DFT results

Calculations on perovskite BaTiO$_3$ with 2 Ti replaced by Sn in a supercell of 8 formula units (one quasi-random cell, stress-free, space group Cm, pseudocubic axes a ≤ b ≤ c) with DFT (PBEsol) (remark: not checked against measurements) yield a lattice constant a of 4.008 angstrom, a unit-cell dimension b of 4.008 angstrom, a c-axis length of 4.067 angstrom, a volume per f.u. of 65.35 Å^3, a mean metal–anion–metal bridging angle between octahedra of 173.7 deg and a maximum deviation of the cell angles from 90° of 0.1 deg.

Calculations on HfO$_2$ in the polar orthorhombic Pca2_1 phase ((101) film at +2% biaxial strain) with DFT (PBEsol) (remark: not checked against measurements) yield an a of 5.238 angstrom, a cell length b of 5.118 angstrom and a unit-cell parameter c of 5.050 angstrom.

Calculations on r-TiO$_2$ (rutile phase) ((001) film strained 50% of the way to the lattice of WO2, space group I-4, the ideal rutile cell's axes a ≤ b) with DFT (PBEsol) (remark: not checked against measurements) yield a lattice constant a of 4.742 angstrom, a unit-cell dimension b of 4.742 angstrom, a c-axis length of 2.897 angstrom and a volume per f.u. of 32.56 Å^3.

With DFT (PBEsol), we obtain for layered hexagonal Al$_{0.75}$Sc$_{0.25}$N doped with 16.7 cat% Y, held flat (clamped to the wurtzite phase's (0001) plane at 0% biaxial strain, one quasi-random Al28Sc12Y8N48 cell) (remark: not checked against measurements) an a of 3.358 angstrom and a unit-cell parameter c of 4.607 angstrom.

With HSE06 hybrid DFT, we obtain for wurtzite Al0.75Sc0.25N with Mg on 8.33% of the cation sites and Zr on 8.33% of the cation sites (stress-free, one quasi-random Al28Sc12Zr4Mg4N48 cell) (remark: not checked against measurements) an a of 3.303 angstrom and a unit-cell parameter c of 4.992 angstrom.

Calculations on rs-Al$_{0.83}$Sc$_{0.17}$N with 2.08 cation% In (stress-free, one quasi-random Al39Sc8InN48 cell) with DFT-LDA (remark: not checked against measurements) yield an a of 4.113 angstrom.

Calculations on a (100)-oriented TiO$_2$/SiO$_2$ superlattice in the rutile structure (1 and 1 cation planes in turn, stress-free, space group Cmmm, the ideal rutile cell's axes) with DFT-LDA (remark: not checked against measurements) yield a lattice constant a of 4.396 angstrom, a unit-cell dimension b of 4.396 angstrom, a c-axis length of 2.767 angstrom, a volume per f.u. of 26.73 Å^3 and a maximum deviation of the cell angles from 90° of 0.5 deg.

With DFT-LDA, we obtain for wurtzite Al$_{0.67}$Sc$_{0.33}$N with Be on 4.17% of the cation sites and O on 4.17% of the anion sites (stress-free, one quasi-random Al30Sc16Be2N46O2 cell) (remark: not checked against measurements) an a of 3.245 angstrom and a unit-cell parameter c of 4.885 angstrom.

Calculations on (Mg, Hf) co-doped layered hexagonal Al$_{0.67}$Sc$_{0.33}$N with 2.08% Mg and 2.08% Hf on the cation sites, layers held flat (stress-free, one quasi-random Al30Sc16HfMgN48 cell) with r2SCAN meta-GGA (remark: not checked against measurements) yield an a of 3.447 angstrom and a unit-cell parameter c of 4.308 angstrom.

With DFT-LDA, we obtain for wurtzite ZnO with Sr on 4.17% of the cation sites (stress-free, one quasi-random Zn46Sr2O48 cell) (remark: not checked against measurements) an a of 3.215 angstrom and a unit-cell parameter c of 5.178 angstrom.

With r2SCAN+rVV10, we obtain for anatase TiO$_2$ co-doped with 2 P on Ti and 2 N on O sites per 8 formula units (lowest arrangement found, stress-free, space group P21, the ideal anatase cell's axes a ≤ b) (remark: not checked against measurements) a lattice constant a of 3.721 angstrom, a unit-cell dimension b of 3.721 angstrom, a c-axis length of 9.881 angstrom, a volume per f.u. of 33.98 Å^3 and a maximum deviation of the cell angles from 90° of 4.4 deg.

Calculations on the disordered A1 (fcc) phase of Ag$_{0.917}$Al$_{0.083}$ with r2SCAN meta-GGA yield an a of 4.089 angstrom, a mean nearest-neighbour Ag-Ag distance of 2.898 angstrom, a mean Ag-Al bond length of 2.858 angstrom and a mean nearest-neighbour Al-Al distance of 2.915 angstrom.

Calculations on layered hexagonal GaN doped with 33.3 cat% La, held flat (clamped to the wurtzite phase's (0001) plane at +3% biaxial strain, one quasi-random Ga32La16N48 cell) with DFT (PBEsol) (remark: not checked against measurements) yield an a of 3.534 angstrom and a unit-cell parameter c of 5.442 angstrom.

Calculations on rock salt Al0.67Sc0.33N with B on 12.5% of the cation sites (stress-free, one quasi-random Al26Sc16B6N48 cell) with r2SCAN meta-GGA (remark: not checked against measurements) yield an a of 4.238 angstrom.

Calculations on La/Al co-doped SrTiO$_3$ perovskite (1 La replacing Sr and 1 Al replacing Ti per 4 f.u.) (lowest arrangement found, (001) film clamped to the lattice of SrMoO3, space group P1, pseudocubic axes a ≤ b) with DFT-LDA (remark: not checked against measurements; for one orientation of the dopants) yield a lattice constant a of 3.919 angstrom, a unit-cell dimension b of 3.919 angstrom, a c-axis length of 3.764 angstrom, a volume per f.u. of 57.82 Å^3, a mean metal–anion–metal bridging angle between octahedra of 168.2 deg and a maximum deviation of the cell angles from 90° of 0.1 deg.

Calculations on Ga$_{0.75}$Sc$_{0.25}$N in the layered hexagonal phase constrained flat, with anion-site O at 12.5% and compensating cation vacancies at 4.17% of cation sites (stress-free, one quasi-random Ga34Sc12N42O6 cell) with r2SCAN meta-GGA (remark: not checked against measurements) yield an a of 3.432 angstrom and a unit-cell parameter c of 4.541 angstrom.

Calculations on the polar Pca2₁ phase of HfO$_2$ with 12.5 cat.% Sm and compensating vacancies on 3.12% of O sites (stress-free, one quasi-random Hf28Sm4O62 cell) with HSE06 hybrid DFT (remark: not checked against measurements) yield an a of 5.281 angstrom, a cell length b of 5.087 angstrom and a unit-cell parameter c of 5.142 angstrom.

With r2SCAN+rVV10, we obtain for wurtzite AlN with Si on 8.33% of the cation sites and C on 8.33% of the anion sites (stress-free, one quasi-random Al44Si4C4N44 cell) (remark: not checked against measurements) an a of 3.104 angstrom and a unit-cell parameter c of 4.974 angstrom.

With r2SCAN+rVV10, we obtain for wurtzite AlN with Zn on 16.7% of the cation sites and Si on 16.7% of the cation sites (stress-free, one quasi-random Al32Zn8Si8N48 cell) (remark: not checked against measurements) an a of 3.098 angstrom and a unit-cell parameter c of 4.998 angstrom.

Calculations on polar orthorhombic (Pca21) ZrO2 with N on 3.12% of the anion sites and H on 3.12% of the anion sites (stress-free, Zr32O60N2H2 cell) with DFT-LDA (remark: not checked against measurements) yield an a of 5.207 angstrom, a cell length b of 5.018 angstrom and a unit-cell parameter c of 5.046 angstrom.

Calculations on wurtzite GaN with Lu on 33.3% of the cation sites ((0001) film at +1% biaxial strain, one quasi-random Ga32Lu16N48 cell) with r2SCAN+rVV10 (remark: not checked against measurements) yield an a of 3.391 angstrom and a unit-cell parameter c of 5.205 angstrom.

With DFT (PBEsol), we obtain for Hg$_3$Tl (space group Pm$\bar{3}$m) a lattice constant a of 4.651 angstrom. In the lab, Hg3Tl (Pm-3m) shows a = 4.66 Å (L1_2).

Calculations on wurtzite GaN with Mg on 2.08% of the cation sites and O on 2.08% of the anion sites (stress-free, one quasi-random Ga47MgN47O cell) with DFT-LDA (remark: not checked against measurements) yield an a of 3.156 angstrom and a unit-cell parameter c of 5.142 angstrom.

Calculations on perovskite PrScO3 (stress-free, space group Pnma, pseudocubic axes a ≤ b ≤ c) with r2SCAN+rVV10 yield a lattice constant a of 4.013 angstrom, a unit-cell dimension b of 4.029 angstrom, a c-axis length of 4.029 angstrom and a volume per f.u. of 65.10 Å^3.